Calculated properties

tetragonal Zr3SnO8 (I-42m, No. 121) was studied in DFT (LDA) (remark: doubtful: it includes the strain energy of another functional's geometry), where its energy of mixing from ZrO2 and SnO2 in the P42/nmc structure equals -7.862 meV/atom.